Calculated properties

rock salt AlN with Li on 2.08% of the cation sites and Ti on 4.17% of the cation sites (stress-free, one quasi-random Al45Ti2LiN48 cell) was studied in PBEsol (remark: the same calculation in HSE06 missed its lab check), where its computed energy band gap (counting any defect levels) equals 1.17 eV.
anatase-type TiO2 with Ti-site co-doping by 1 Gd and 1 Ta per 16 formula units (lowest-energy configuration found, zero stress, space group P1) was studied in DD-PBE0 on r2SCAN+rVV10 geometries (remark: not checked against measurements; 4f levels left out), where its computed energy band gap equals 3.60 eV.
a rocksalt (RS) AlN supercell with 6.25 substitutional Ca atoms per 100 cation sites and 2.08 compensating vacancies per 100 N sites (0 GPa, Al45Ca3N47 quasirandom supercell, single configuration) was studied in HSE06 on r2SCAN+rVV10 geometries (remark: this method missed its lab check), where its computed energy band gap (counting any defect levels) equals 2.31 eV.
Within HSE06, Hf0.5Zr0.5O2, tetragonal, S.G. P42/nmc, cation sites 6.25% Sr and 12.5% Ta (0 GPa, Hf13Zr13Ta4Sr2O64 quasirandom supercell, single configuration) (remark: not checked against measurements; the tetragonal cell is distorted, and is tetragonal only on average) is found to have a computed energy band gap (counting any defect levels) of 5.16 eV.
Within HSE06 on r2SCAN+rVV10 geometries, wurtzite AlN with Be on 8.33% of the cation sites and Hf on 8.33% of the cation sites (stress-free, one quasi-random Al40Be4Hf4N48 cell) (remark: this method missed its lab check) is found to have a computed energy band gap (counting any defect levels) of 4.02 eV.
Within HSE06 on r2SCAN+rVV10 geometries, polar orthorhombic (Pca21) Hf0.5Zr0.5O2 with Al on 6.25% of the cation sites and F on 3.12% of the anion sites (zero pressure, single Hf15Zr15Al2O62F2 SQS realization, uniform (no nucleation or domain walls) switching via Pbcm with through-plane O displacement past the cations) is found to have a computed energy band gap (at the transition state) of 5.67 eV.
ferroelectric Pca21-phase Hf0.75Zr0.25O2 with uncompensated V_O (6.25% of O sites) (fully relaxed, one Hf24Zr8O60 SQS, lowest unconstrained polarization switching pathway found for 32 f.u.) was studied in HSE06 on r2SCAN+rVV10 geometries (remark: the saddle is unconfirmed), where its computed energy band gap (at the transition state) equals 1.64 eV.
Within rev-vdW-DF2, a bilayer of GaSe-type Ga2SeTe (Se-Ga-Ga-Te from the bottom) on ZrSe2 in AbC BccB stacking (stacking written from the bottom layer up, anion sites capitalized, lattice mismatch fully accommodated by strain) (remark: not checked against measurements; rough, as the gap is nearly or fully closed) is found to have a computed energy band gap of 0.05 eV.
Y-substituted wurtzite Zn0.67Mg0.33O (cation-site fraction 12.5%) with compensating cation vacancies (cation-site fraction 6.25%) (0 GPa, Zn23Mg16Y6O48 quasirandom supercell, single configuration) was studied in HSE06 on r2SCAN+rVV10 geometries (remark: this method missed its lab check), where its computed energy band gap (counting any defect levels) equals 3.44 eV.
Within r2SCAN, ZB AlN containing 16.7% calcium and 16.7% germanium (cation basis) (0 GPa, Al32Ca8Ge8N48 quasirandom supercell, single configuration) (remark: the same calculation in HSE06 missed its lab check) is found to have a computed energy band gap (counting any defect levels) of 2.28 eV.
a bilayer of GaSe-type GaInTe2 (Te-Ga-In-Te from the bottom) in AbbA BaaB stacking (stacking written from the bottom layer up, anion sites capitalized) was studied in LDA (remark: not checked against measurements), where its computed energy band gap equals 0.73 eV.
Within HSE06 on r2SCAN+rVV10 geometries, an untwisted (0°) bilayer of MgBr2 atop GaSe with the bottom-to-top stacking sequence AbbA CaB (stacking written from the bottom layer up, anion sites capitalized, lattice mismatch fully accommodated by strain) (remark: not checked against measurements) is found to have a computed energy band gap of 2.79 eV.
Ruddlesden-Popper-type Sr4Ti3O10 ((001) film clamped to the lattice of LaNiO3, space group Cmce) was studied in HSE06 on r2SCAN+rVV10 geometries (remark: not checked against measurements; the Ruddlesden-Popper cell can't hold tilts that may lower it), where its computed energy band gap equals 3.63 eV.
AlN (wurtzite), Ga content 4.17% and Lu content 4.17% of cation sites (0 GPa, Al44Ga2Lu2N48 quasirandom supercell, single configuration) was studied in HSE06 on r2SCAN+rVV10 geometries (remark: this method missed its lab check), where its computed energy band gap (counting any defect levels) equals 5.32 eV.
Within r2SCAN, polar orthorhombic (Pca21) HfO2 with Y on 6.25% of the cation sites and P on 6.25% of the cation sites (0 GPa, Hf28Y2P2O64 quasirandom supercell, single configuration) (remark: not checked against measurements) is found to have a computed energy band gap (counting any defect levels) of 4.78 eV.
Within HSE06 on r2SCAN+rVV10 geometries, strontium-doped HfO2 in the polar Pca2_1 phase, Sr on 6.25% of cation sites with compensating V_O on 3.12% of O sites ((001) film, equibiaxial strain -2%, one SQS realization (Hf30Sr2O62), lowest unconstrained path found for polarization switching in 32 f.u.) is found to have a computed energy band gap (at the transition state) of 5.26 eV.
Within HSE06 on r2SCAN+rVV10 geometries, calcium-doped Hf0.75Zr0.25O2 in the polar Pca2_1 phase, Ca on 3.12% of cation sites with compensating V_O on 1.56% of O sites (0 GPa, Hf23Zr8CaO63 quasirandom supercell, single configuration) (remark: not checked against measurements) is found to have a computed energy band gap (counting any defect levels) of 5.06 eV.
Within HSE06 on r2SCAN+rVV10 geometries, oxygen-deficient m-ZrO2, S.G. P21/c, 1.56% of the oxygen sublattice vacant without charge compensation (Zr32O63 supercell in its lowest-energy orientation, clamped to the -2% biaxially strained (001) plane of the polar phase) (remark: not checked against measurements) is found to have a computed energy band gap (counting any defect levels) of 2.20 eV.
Within HSE06 on r2SCAN+rVV10 geometries, AlN (wurtzite), Zn content 8.33% and Hf content 8.33% of cation sites ((0001)-oriented film at -2% epitaxial strain, biaxial, one Al40Zn4Hf4N48 special quasirandom structure, uniform switching through the hexagonal layered (h-BN-type) phase) is found to have a computed energy band gap (at the transition state) of 3.29 eV.
w-ZnO:Co with Co at 16.7% of cation sites (stress-free, one Zn40Co8O48 SQS, homogeneous ferroelectric reversal along the path through the layered-hexagonal nonpolar reference) was studied in HSE06 on r2SCAN+rVV10 geometries (remark: a structure has almost no gap, so the k-mesh may be too coarse; an electronic state is unsure), where its computed energy band gap (at the transition state) equals 2.07 eV.
Al2Se2Te quintuple layer of α-In2Se3 type (Te-Al-Se-Al-Se from the top) (polarization-flipped form with the fourfold metal on top, at the lattice of the polar form with the fourfold metal at the bottom) was studied in LDA (remark: not checked against measurements), where its computed energy band gap equals 1.82 eV.
barium-doped Hf0.5Zr0.5O2 in the polar Pca2_1 phase, Ba on 3.12% of cation sites with compensating V_O on 1.56% of O sites ((001) film, equibiaxial strain +1%, one SQS realization (Zr16Hf15BaO63), lowest unconstrained path found for polarization switching in 32 f.u.) was studied in HSE06 on r2SCAN+rVV10 geometries, where its computed energy band gap (at the transition state) equals 5.57 eV.
a (111)-oriented SrZrO3/BaZrO3 perovskite superlattice (1 and 1 cation planes in turn, stress-free, space group Pmn21) was studied in DD-PBE0 on r2SCAN+rVV10 geometries (remark: not checked against measurements), where its computed energy band gap equals 5.49 eV.
(Al, F) co-substituted perovskite BaZrO3 (1 Al on Zr sites and 1 F on O sites per 8 formula units) (lowest-energy configuration found, zero stress, space group P4) was studied in HSE06 on r2SCAN+rVV10 geometries (remark: not checked against measurements; its symmetry isn't settled), where its computed energy band gap equals 4.58 eV.
h-BN-like ZnO with 4.17% Ti and 4.17% compensating vacancies on the cation sublattice, constrained to be planar (0 GPa, Zn44Ti2O48 quasirandom supercell, single configuration) was studied in HSE06 on r2SCAN+rVV10 geometries (remark: this method missed its lab check), where its computed energy band gap (counting any defect levels) equals 2.85 eV.
Within PBEsol, lanthanum-doped ZrO2 in the polar Pca2_1 phase, La on 6.25% of cation sites with compensating V_O on 1.56% of O sites (epitaxially strained to the (111) plane of the polar phase at -1% biaxial strain, in its own lowest-energy orientation, single Zr30La2O63 SQS) (remark: not checked against measurements) is found to have a computed energy band gap (counting any defect levels) of 3.39 eV.
polar orthorhombic (Pca21) ZrO2 with La on 6.25% of the cation sites and Nb on 6.25% of the cation sites (ε = 0% (biaxial), (001) film, Zr28La2Nb2O64 SQS supercell, uniform P reversal, oxygen moving across the cation planes via a Pbcm structure) was studied in HSE06 on r2SCAN+rVV10 geometries, where its computed energy band gap (at the transition state) equals 4.68 eV.
planar-constrained hexagonal h-GaN with 16.7% of the cations replaced by Mg and 16.7% by Hf (wz (0001) in-plane lattice, ε_∥ = -2%, 1 SQS, Ga32Mg8Hf8N48) was studied in HSE06 on r2SCAN+rVV10 geometries (remark: this method missed its lab check), where its computed energy band gap (counting any defect levels) equals 2.72 eV.
Within HSE06 on r2SCAN+rVV10 geometries, strontium-doped Hf0.5Zr0.5O2 in the polar Pca2_1 phase, Sr on 6.25% of cation sites with compensating V_O on 3.12% of O sites ((001) layer under equibiaxial strain of 0%, one Hf15Zr15Sr2O62 special quasi-random cell, domain-wall-free switching with interchange of spacer and polar sublayers) is found to have a computed energy band gap (at the transition state) of 5.36 eV.
Within LDA, layered perovskite Sr5Ti4O13 (Ruddlesden-Popper type) with Sn occupying 1 of the Ti sites in every 2 formula units (unstressed C2 phase) (remark: not checked against measurements; its symmetry isn't settled) is found to have a computed energy band gap of 1.87 eV.
Within LDA, HfO2 + 3.12 at.% Sr + 3.12 at.% Mo (cation basis), orthorhombic Pbca, antipolar (0 GPa, Hf30SrMoO64 quasirandom supercell, single configuration) (remark: not checked against measurements) is found to have a computed energy band gap (counting any defect levels) of 1.72 eV.
Within HSE06 on r2SCAN+rVV10 geometries, polar orthorhombic (Pca21) ZrO2 with Y on 6.25% of the cation sites and W on 3.12% of the cation sites (at zero stress, one Zr29Y2WO64 SQS realization, spatially uniform switching, roles of polar and spacer layers exchanged) is found to have a computed energy band gap (at the transition state) of 4.20 eV.